Calculated properties

Formula & Symmetry & Functional & Remark & Mixing energy relative to TlPbBr3 and TlSrBr3 in the R3c structure [meV atom⁻¹] \\
\hline
thallium strontium lead bromide Tl2SrPbBr6 & R3 & HSE06 & doubtful: it includes the strain energy of another functional's geometry & 3.881 \\